1. W4S6TeSe (Pm): DFT-LDA (remark: doubtful: it includes the strain energy of another functional's geometry) mixing energy relative to W2S3Te and W2S3Se in the R3m structure -3.318 meV per atom